We ran DFT (PBEsol) on Zn₂GeSe₄ (No. 121) and found that its static dielectric constant is 10.7.

When KRbCl₂F₂ (No. 63) is calculated with r²SCAN+D4, the static dielectric constant is 7.5.

When KCN (No. 59) (under +4.5% shear between [001] and [100]) is calculated with DFT (PBEsol), the static dielectric constant is 4.9. In the lab, unstrained KCN (cubic, Fm-3m) shows a static permittivity of 6.2 (at 2 MHz).

We ran r2SCAN meta-GGA on MgZn3SSe3 (P3m1) and found that its static dielectric constant is 8.6.

When Li3PSe4 (I-42m) is calculated with LDA+U, the static dielectric constant is 8.0.

We ran r2SCAN meta-GGA on Cs2RbSbF6 (R3) and found that its static dielectric constant is 8.6.

We ran r2SCAN meta-GGA on Al₂B₃N₅ (No. 119) (pressure: 8 GPa) and found that its static dielectric constant is 8.9.

We ran r2SCAN meta-GGA on BeZn₃Se₂Te₂ (No. 25) (pressure: 4.5 GPa) and found that its static dielectric constant is 9.1.

We ran DFT (PBEsol) on Rb₂AgAlBr₆ (No. 225) (remark: doubtful) and found that its static dielectric constant is 12.6.

We ran DFT (PBEsol) on Sn₂TaNbO₇ (No. 8) (+1% [001] uniaxial strain) and found that its static dielectric constant is 39.2.

When Ca₄ZnSe₅ (No. 119) is calculated with r2SCAN meta-GGA, the static dielectric constant is 7.2.

When MgAl₂Se₄ (No. 82) is calculated with DFT (PBEsol), the static dielectric constant is 8.3.

We ran r2SCAN meta-GGA on LiRhS₂ (No. 164) and found that its static dielectric constant is 16.6.

When Be4SO3 (Amm2) (+2% biaxial strain in the (001) plane, other dimensions held) is calculated with DFT (PBEsol), the static dielectric constant is 9.7.

When TiAuAl (No. 216) is calculated with DFT (PBEsol) (remark: doubtful), the static dielectric constant is 29.3.

When YAlO₃ (No. 156) is calculated with DFT (PBEsol), the static dielectric constant is 13.4. Experimentally, YAlO3 (orthorhombic, Pnma) has a static permittivity of 16 (at 1 MHz).

When Li₂Ga₂S₂TeSe (No. 5) is calculated with DFT (PBEsol), the static dielectric constant is 9.0.

When CsNaGe₂F₆ (No. 6) is calculated with DFT (PBEsol), the static dielectric constant is 4.6.

We ran DFT (PBEsol) on CaAgRhH₆ (No. 216) (-1.5% [001] uniaxial strain) and found that its static dielectric constant is 10.8.

We ran r2SCAN meta-GGA on LaIrH₆ (No. 166) (biaxially strained by +2.4% in the (112̄0) plane, cell otherwise fixed) and found that its static dielectric constant is 34.8.

When Cs₂TiF₄Cl₂ (No. 12) (under biaxial strain of -1.6% in the (001) plane) is calculated with DFT (PBEsol), the static dielectric constant is 5.9.

When MgCdZn₂TeS₃ (No. 8) is calculated with DFT (PBEsol) (remark: doubtful), the static dielectric constant is 9.6.

We ran DFT (PBEsol) on In2GaAl3P6 (P-4m2) and found that its static dielectric constant is 11.9.

When MgCd₄S₂Se₃ (No. 44) (under biaxial strain of +3% in the (001) plane) is calculated with r2SCAN meta-GGA, the static dielectric constant is 9.3.